With LDA on r2SCAN+rVV10 geometries, we obtain for a free-standing (011) slab of polar orthorhombic (Pca21) Hf0.5Zr0.5O2 with 5 cation layers (polar axis c, Hf and Zr in alternate planes, bare) (remark: not checked against measurements; it may have no barrier to the lower form; only metastable) a vacuum level at the polarization's positive face minus that at its negative face of -1.30 eV.
Calculations on a free-standing (101) film of 6 cation layers cut from polar orthorhombic (Pca21) ZrO2 (polar axis c, bare) with HSE06 on r2SCAN+rVV10 geometries (remark: not checked against measurements; it may have no barrier to the lower form; only metastable) yield a vacuum level at the polarization's positive face minus that at its negative face of -1.59 eV.
With LDA on r2SCAN+rVV10 geometries, we obtain for a free-standing (101) film of 8 cation layers cut from polar orthorhombic (Pca21) HfO2 (polar axis c, with 1 × (Cl⁻ added on the positive face and H⁺ added on the negative face) per 36 Å² cell) (remark: not checked against measurements; sensitive to the arrangement of H) a vacuum level at the polarization's positive face minus that at its negative face of 1.24 eV.